Computed values

crystal & symmetry & case & theory & energy of the spin-disordered state relative to the magnetically ordered state [meV per spin] & local magnetic moment size in the magnetically disordered state relative to the ordered state [%] & change in pressure from ordered to disordered local moments [GPa] \\
\hline
chromium germanide CrGe & #198 & transition: Néel & DFT-r2SCAN & 56 & 98 & -0.5 \\